Computed values

## β-germanium(IV) nitride [P6$_{3}$/m, no. 176]
GGA-PBE results
remark: doubtful: it includes the strain energy of another functional's geometry
heat of formation: -0.02 eV per atom
expt.: Ge3N4 (phase not stated): formation enthalpy -65.3 kJ/mol (298 K)

## monoclinic CdZnW$_{2}$O$_{8}$ [P2, no. 3], shear strain of +4.5% between the [001] and [010] directions
mBJ results
CBM effective mass: 2.83 m_e

## rhombohedral silver indium diselenide [R$\bar{3}$m, no. 166]
PET-MAD-S 1.6 (machine-learned potential) results
energy difference ΔE with respect to the I$\bar{4}$2d phase: 59.16 meV/atom

## orthorhombic CdHgSTe [Pmm2, no. 25]
GGA-PBE results
K$_{0}$: 42 GPa